Calculated properties

* Ba2AsH [P4/nmm, No. 129]: evGW0@r2SCAN calculated lowest direct band-gap energy E_dir 1.362 eV
* Sc4CGa2 [I4/mmm, No. 139], in the Y4CGa2 lattice: HSE calculated band-gap energy 0.00 eV